| Formula | Space group | System | Theory | ⟨d(N–O)⟩ over 2 O neighbors of the defect N [angstrom] | ⟨d(Al–O)⟩ over 3 O neighbors of the defect Al [angstrom] |
|---|---|---|---|---|---|
| ordered Hf0.5Zr0.5O2 | Pc, #7 | N–Al defect pair (N_O–Al_Hf), polar orthorhombic phase, Hf and Zr in alternate (001) planes, charge +3, at a 3-fold site of O, C1 symmetry | RPBE at r2SCAN's lattice | 1.357 | 1.833 |